First-principles data

We ran LDA (VWN) on intermetallic Co7Cu in Fm-3m and found that its net magnetic moment μ is 1.40 Bohr magnetons per atom.

When intermetallic Co4Pt in Immm is calculated with vdW-DF-cx, the net magnetic moment μ is 1.42 Bohr magnetons per atom.